compound & system & theory & remark & result \\
\hline
melt-quenched amorphous InGaZnO$_4$ (quench rate 270 K/ps) & In atom (bonded to 5 O; 3.48 Å from the defect) at interstitial H (charge -1; as a hydroxyl; nearest metals Ga at 2.5 Å, In at 2.7 Å, Zn at 3.0 Å, In at 3.4 Å and In at 3.5 Å) & LAK on r²SCAN geometries & such values missed their lab check, which had only other elements; a learned potential made the glass; it may ionize in a larger cell; metals trap two of the electrons, and in HSE06 such forms are almost never as stable as charge +1 & QCC C_Q for In-115 296 MHz \\
amorphous In$_2$O$_3$ (a-In$_2$O$_3$) & In atom (bonded to 5 O; to 6 O without the defect; 2.59 Å from the defect) at an O vacancy (charge +2; the missing O was bonded to 4 In; nearest metals In at 2.5 Å, In at 2.6 Å, In at 2.6 Å, In at 2.8 Å and In at 3.3 Å) & HSE06 on r²SCAN geometries & such values missed their lab check, which had only other elements; a learned potential made the glass & QCC C_Q for In-115 319 MHz \\
amorphous indium gallium oxide with an atomic In:Ga ratio of 3:1 & In atom (bonded to 5 O; 3.26 Å from the defect) at an O vacancy holding two H (charge 0; as two H on metals; the missing O was bonded to 3 In; nearest metals In at 1.9 Å, In at 2.1 Å, In at 2.1 Å, In at 3.7 Å and In at 3.7 Å) & r2SCAN meta-GGA & such values missed their lab check, which had only other elements; a learned potential made the glass & QCC C_Q for In-115 207 MHz; quadrupolar asymmetry parameter η$_Q$ 0.72 \\
amorphous In-Ga-Zn oxide (In:Ga:Zn = 5:1:3) & In atom (bonded to 5 O; 2.89 Å from the defect) at interstitial H (charge +1; as a hydroxyl; nearest metals Zn at 2.4 Å, In at 2.7 Å, In at 2.9 Å, In at 2.9 Å and In at 2.9 Å) & LAK on r²SCAN geometries & such values missed their lab check, which had only other elements; a learned potential made the glass; includes a lasting rearrangement of the glass & QCC C_Q for In-115 -214 MHz \\
amorphous indium gallium oxide with an atomic In:Ga ratio of 1:5 & In atom (bonded to 6 O; 3.86 Å from the defect) at an O vacancy holding one H (charge -1; as H on metal; the missing O was bonded to 3 Ga; nearest metals Ga at 1.9 Å, Ga at 2.0 Å, Ga at 2.6 Å, Ga at 3.2 Å and Ga at 3.4 Å) & LAK on r²SCAN geometries & such values missed their lab check, which had only other elements; a learned potential made the glass; metals trap two of the electrons, and in HSE06 such forms are almost never as stable as charge +1 & QCC C_Q for In-115 -193 MHz \\
amorphous 2:1:1 indium-gallium-zinc oxide & In atom (bonded to 5 O; 2.53 Å from the defect) at an O vacancy holding one H (charge -1; as H on metal; the missing O was bonded to 2 In and 2 Zn; nearest metals Zn at 1.5 Å, In at 2.1 Å, In at 2.2 Å, Zn at 2.4 Å and In at 3.4 Å) & r2SCAN meta-GGA & such values missed their lab check, which had only other elements; a learned potential made the glass; it may ionize in a larger cell; metals trap two of the electrons, and in HSE06 such forms are almost never as stable as charge +1 & QCC C_Q for In-115 -197 MHz; quadrupolar asymmetry parameter η$_Q$ 0.54 \\
amorphous 5:1:6 indium-gallium-zinc oxide & In atom (neighbours O at 2.08, 2.13, 2.18, 2.26, 2.28 and 2.44 Å; nearest metal In at 3.17 Å; 1.74 Å from the defect) at an O vacancy (charge +2; the missing O was bonded to 4 In; nearest metals In at 1.7 Å, In at 2.1 Å, In at 2.3 Å, In at 2.5 Å and Zn at 3.2 Å) & LAK on r²SCAN geometries & such values missed their lab check, which had only other elements; a learned potential made the glass; includes a lasting rearrangement of the glass; the sign means little, as η is near 1 & QCC C_Q for In-115 -246 MHz; quadrupolar asymmetry parameter η$_Q$ 0.94 \\
amorphous 2:1:2 indium-gallium-zinc oxide & In atom (neighbours O at 2.10, 2.19, 2.22, 2.27 and 2.28 Å; H at 1.89 Å; nearest metal In at 3.24 Å; 1.89 Å from the defect) at an O vacancy holding two H (charge 0; as two H on metals; the missing O was bonded to 2 In and 2 Zn; nearest metals In at 2.2 Å, In at 2.2 Å, Zn at 2.6 Å, Zn at 3.1 Å and In at 3.7 Å) & LAK on r²SCAN geometries & such values missed their lab check, which had only other elements; a learned potential made the glass; the sign means little, as η is near 1 & QCC C_Q for In-115 -113 MHz; quadrupolar asymmetry parameter η$_Q$ 0.96 \\
amorphous 10:1:1 indium-gallium-zinc oxide & In atom (bonded to 5 O; 2.71 Å from the defect) at interstitial H (charge -1; as a hydroxyl; nearest metals In at 2.6 Å, In at 2.7 Å, In at 2.7 Å, In at 2.8 Å and In at 2.9 Å) & HSE06 on r²SCAN geometries & such values missed their lab check, which had only other elements; a learned potential made the glass; it may ionize in a larger cell; metals trap two of the electrons, and in HSE06 such forms are almost never as stable as charge +1 & QCC C_Q for In-115 -347 MHz \\
amorphous 4:2:3 indium-gallium-zinc oxide & In atom (bonded to 5 O and 1 H; to 5 O without the defect; 2.09 Å from the defect) at interstitial H (charge -1; as H on metal; nearest metals In at 1.7 Å, In at 2.1 Å, Zn at 2.9 Å, Ga at 3.0 Å and In at 3.1 Å) & LAK on r²SCAN geometries & such values missed their lab check, which had only other elements; a learned potential made the glass; usually not the lowest form at this charge & QCC C_Q for In-115 -139 MHz \\
amorphous indium zinc oxide with an atomic In:Zn ratio of 1:1 & In atom (bonded to 6 O at 2.11 to 2.38 Å), undefected host, quenched structure no. 3 & LAK on r²SCAN geometries & such values missed their lab check, which had only other elements; a learned potential made the glass & QCC C_Q for In-115 -159 MHz \\
amorphous 1:2:1 indium-gallium-zinc oxide & In atom (bonded to 5 O at 2.09 to 2.24 Å), undefected host, quenched structure no. 3 & r²SCAN with semicore states & such values missed their lab check, which had only other elements; a learned potential made the glass & QCC C_Q for In-115 243 MHz \\